DFT results

Sn<sub>4</sub>Nb<sub>3</sub>TaZr<sub>2</sub>Hf<sub>2</sub> (C2, no. 5)
functional: DFT (r2SCAN)
mean nearest-neighbour (NN) distance of niobium for a coordination number of 8: 2.901 angstrom
mean nearest-neighbour (NN) distance of tantalum for a coordination number of 8: 2.900 angstrom

Nb2V3Ru3 (Cmmm)
functional: DFT (r2SCAN)
mean nearest-neighbour (NN) distance of niobium for a coordination number of 8: 2.662 angstrom